{"compound": "V₂SnWS₈ (vanadium tin tungsten sulfide)", "space_group": "Pmm2, No. 25", "method": "DFT-PBEsol", "remark": "doubtful: it includes the strain energy of another functional's geometry", "formation energy [eV/atom]": -0.65}